1. MoReTe₄ in P-6m2, under an applied pressure of 3 GPa: HSE magnetic moment 0.17 μB per atom
2. SnTe₄Zr, two-dimensional (2D) nanosheet: GGA-PBE density of states within about 0.2 eV of the Fermi level 0.308 states/eV per atom
3. ordered Mg₀.₆₂₅Cd₀.₃₇₅S in Cmm2: PET-MAD-S 1.6 (machine-learned potential) volume 23.7 Å³ per atom
4. α-cobalt sulfate, -1.2% (100) biaxial strain: r²SCAN computed band gap 1.54 eV
5. Cs2O in R-3m: LDA electron effective mass 0.35 electron masses
6. Mg₂PbPt in P6₃/mmc, under an applied pressure of 1 GPa: EAM (force field) volume 22.7 Å³ per atom
7. Ga₂LiRu in Fm-3m: GGA-PBEsol elastic constant C44 95.48 GPa, Poisson's ratio (Hill average) 0.338
8. BrGe₄H₄N, two-dimensional (2D) nanosheet: r²SCAN (remark: doubtful) ionization energy 4.80 eV
9. MgAuN in F-43m: GGA-PBEsol computed band gap 0.00 eV
10. F₃O₄Pt₃V in R3: PBE+U volume 16.7 Å³ per atom
11. Ge₂NbSi₂Ti₃ in Pm: LDA (remark: doubtful: it includes the strain energy of another functional's geometry) formation energy -0.50 eV per atom
12. AsIn₃P₂ in P3m1: GGA-PBEsol formation energy -0.19 eV per atom